r2SCAN+rVV10 shifted to the HSE06 gap run on C12H15ClN4O7 (No. 2) finished: calculated optical absorption onset relative to E_g = 0.00 eV, absorption threshold for vertical transitions at α = 10 μm⁻¹ = 2.34 eV, α_dir(589 nm) = 0.00 per μm, ideal solar cell efficiency η (thickness L = 0.5 μm, direct absorption) = 13.1 %
r2SCAN+U shifted to the HSE06 gap run on Cr(SO4)2 (No. 1) finished: calculated optical absorption onset relative to E_g = 0.08 eV, absorption threshold for vertical transitions at α = 10 μm⁻¹ = 0.70 eV, α_dir(589 nm) = 5.2 per μm, ideal solar cell efficiency η (thickness L = 0.5 μm, direct absorption) = 15.9 %
r2SCAN+rVV10 shifted to the HSE06 gap run on Y2GeAt2 (No. 166) finished: calculated optical absorption onset relative to E_g = 0.49 eV, absorption threshold for vertical transitions at α = 10 μm⁻¹ = 1.10 eV, α_dir(589 nm) = 34 per μm, ideal solar cell efficiency η (thickness L = 0.5 μm, direct absorption) = 12.0 %
r2SCAN shifted to the HSE06 gap run on Cs5OsO6 (C2/m) finished: calculated optical absorption onset relative to E_g = 0.06 eV, absorption threshold for vertical transitions at α = 10 μm⁻¹ = 3.47 eV, α_dir(589 nm) = 0.00 per μm, ideal solar cell efficiency η (thickness L = 0.5 μm, direct absorption) = 20.1 %